Simulation summary

L10 CoFe in P4/mmm, at 7.5 GPa | MEAM (force field) | enthalpy relative to the CsCl-type phase: 0.000 meV/atom
nickel titanium in R-3m, at 9 GPa | PBE (remark: doubtful: it includes the strain energy of another functional's geometry) | enthalpy relative to the CsCl-type phase: 264.5 meV/atom